Computed values

a 4-atom Co cluster on α-cristobalite SiO2(101) with 4.9 Cl per nm², lowest heaped or upright form; r2SCAN+rVV10 (remark: may include a change of the surface itself); shortest Co-Co bond length in the cluster 2.26 Å; shortest distance to a surface O atom 1.94 Å; cluster net charge from Bader analysis 0.51 e; Hirshfeld-partitioned net spin moment on the supported cluster 6.2 Bohr magnetons; cluster/support interaction energy with the isolated cluster kept at its adsorbed geometry (positive for attraction) 1.17 eV